Calculated properties

According to r2SCAN, Ni$_{5}$Ir$_{10}$Au$_{3}$ (P$\bar{3}$m1) has a volume of 13.9 Å³ per atom.
According to band alignment in G0W0 (on r2SCAN's bands), the (010) surface of PbHfTi2O8 (C2/c) has an ionisation energy by G0W0 of 8.62 eV and an electron affinity by G0W0 at the most stable face of 4.94 eV.